hexagonal HfCuGe (P6₃/mmc) by DFT (LDA) -> near-Fermi-level density of states (DOS, window half-width ≈ 0.2 eV) 0.360 states/eV per atom
cubic Fr₂RbBiH₆ (Fm3̄m) by PET-MAD-S 1.6 (machine-learned potential) -> bulk modulus K 18 GPa
rhombohedral Ca₂Mg₃Cu (R3̄m) by r²SCAN+D4 -> volume 25 Å³/atom
tetragonal AuAg₂Zn (P4/mmm), on the lattice of AuCu2Zn by PET-OMat-S (machine-learned potential) -> frequency of the lowest Γ-point optical mode (negative values denote imaginary frequencies) 123.9 cm⁻¹